Simulation summary

## MgIn2IrO6 (space group R3)
r2SCAN meta-GGA results
distance to the next valence band of its spin: 0.22 eV

## La2GeSb (space group Cmcm)
r2SCAN+rVV10 results
states at the Fermi level: 0.50 per eV per atom

## CsPb2PuBr8 (space group P2/m)
r2SCAN+rVV10 results
electron effective mass: 11.00 m_e

## C$_{24}$H$_{28}$N$_{2}$O$_{6}$ (space group No. 2)
r2SCAN+rVV10 shifted to the HSE06 gap results
onset of direct absorption at 1 per μm: 3.61 eV
computed onset above band gap: 0.05 eV
onset of direct absorption at 10 per μm: 4.52 eV
direct absorption at 589 nm: 0.00 per μm
efficiency of an ideal solar cell 0.5 μm thick by direct absorption: 0.5 %